We ran TM on Y2Rh (Fm-3m) and found that its density of states within about 0.2 eV of the Fermi level is 0.981 states/eV per atom and its mean Fermi velocity is 4.101 10⁵ m/s. When BCMo2 (Amm2) is calculated with DFT (PBEsol), the density of states within about 0.2 eV of the Fermi level is 0.482 states/eV per atom, the mean Fermi velocity is 6.052 10⁵ m/s, the shear modulus (Hill average) is 137.5 GPa, the Young's modulus (Hill average) is 363.9 GPa, the Poisson's ratio (Hill average) is 0.323 and the longitudinal speed of sound in a polycrystal is 7.640 km/s. Experiment gives BCMo2 (orthorhombic, Cmcm) a Young's modulus of 460 GPa. When CaAgZnSi2 (calcium silver zinc silicide) (I-4m2) ((001) in-plane biaxial strain of +1.5%) is calculated with DFT-LDA, the density of states within about 0.2 eV of the Fermi level is 0.213 states/eV per atom, the energy relative to the unstrained cell is 3.771 meV/atom and the mean in-plane stress, positive in tension is 2.280 GPa. When the Ru-Au-Zn compound RuAuZn2 (Fm-3m) (lattice parameters set to RuCuZn2 values) is calculated with DFT (PBEsol), the density of states within about 0.2 eV of the Fermi level is 0.335 states/eV per atom, the mean Fermi velocity is 6.049 10⁵ m/s, the Drude plasma energy (mean over directions) is 5.459 eV and the resistivity times mean free path, ρλ (mean over directions) is 11.77 10⁻¹⁶ Ω m². When the Hf-Au compound HfAu2 (I4/mmm) is calculated with LDA (VWN), the density of states within about 0.2 eV of the Fermi level is 0.486 states/eV per atom and the mean Fermi velocity is 3.033 10⁵ m/s. When the Ti-Pt-Pd compound TiPt6Pd (P4/mmm) ((001) in-plane biaxial strain of -1%) is calculated with DFT (PBEsol), the density of states within about 0.2 eV of the Fermi level is 0.894 states/eV per atom, the energy relative to the unstrained cell is 3.058 meV/atom and the mean in-plane stress, positive in tension is -3.457 GPa. We ran r²SCAN+SOC on Fe3Si (iron silicide) (Fm-3m) and found that its density of states within about 0.2 eV of the Fermi level is 0.737 states/eV per atom, its largest spin moment on one atom is 2.618 μB and its largest orbital moment on one atom, in size is 0.053 μB. Measurements on it find an ordered moment of 2.15 μB (Cu2MnAl type, for Fe, Fe II site). We ran DFT-LDA on As2BiSb (R3m) (-0.5% [1-100] uniaxial strain) and found that its density of states within about 0.2 eV of the Fermi level is 0.215 states/eV per atom, its energy relative to the unstrained cell is 0.166 meV/atom and its uniaxial stress, positive in tension is -0.372 GPa. When the Y-Hf-Cu compound YHfCu2 (P4/mmm) (lattice parameters set to YHfZn2 values) is calculated with DFT (PBEsol), the density of states within about 0.2 eV of the Fermi level is 1.209 states/eV per atom, the mean Fermi velocity is 2.397 10⁵ m/s, the Drude plasma energy (mean over directions) is 3.860 eV, the Drude plasma energy (in the basal plane) is 4.212 eV, the Drude plasma energy (along c) is 3.034 eV and the resistivity times mean free path, ρλ (mean over directions) is 12.07 10⁻¹⁶ Ω m². We ran r²SCAN+SOC on the La-Pt-Au compound LaPtAu2 (I4/mmm) and found that its density of states within about 0.2 eV of the Fermi level is 0.422 states/eV per atom and its mean Fermi velocity is 4.938 10⁵ m/s. We ran DFT-LDA on Ti3N2 (titanium nitride) (R-3m) (lattice parameters set to Hf3N2 values) and found that its density of states within about 0.2 eV of the Fermi level is 0.645 states/eV per atom. When CdY3C (cadmium yttrium carbide) (Pm-3m) is calculated with r²SCAN-L (remark: doubtful: the average over energy may be far from the value at the Fermi level itself, and can even change the other way), the density of states within about 0.2 eV of the Fermi level is 1.353 states/eV per atom. We ran MS1 on AsPdSb (Pmn21) and found that its density of states within about 0.2 eV of the Fermi level is 0.385 states/eV per atom. We ran DFT (PBEsol) on the Ba-Ir-Ni-Au compound BaIrNiAu (R3m) and found that its density of states within about 0.2 eV of the Fermi level is 0.598 states/eV per atom, its mean Fermi velocity is 3.263 10⁵ m/s, its shear modulus (Hill average) is 26.00 GPa, its Young's modulus (Hill average) is 70.03 GPa, its elastic constant C11 is 178.2 GPa and its elastic constant C12 is 60.61 GPa. We ran WC on CdSn3Te4 (cadmium tin telluride) (P4/mmm) and found that its density of states within about 0.2 eV of the Fermi level is 0.205 states/eV per atom. When BaScSi (barium scandium silicide) (P4/nmm) is calculated with revTPSS, the density of states within about 0.2 eV of the Fermi level is 0.999 states/eV per atom.